Computed values

magnesium indium oxide Mg$_{2}$InO$_{4}$ (space group P2$_{1}$/m)
functional: r2SCAN meta-GGA
calculated E$_{g}$: 1.0 eV

FeNiGe (space group Pnma), no spin
functional: r2SCAN meta-GGA
formation energy: 0.1 eV atom⁻¹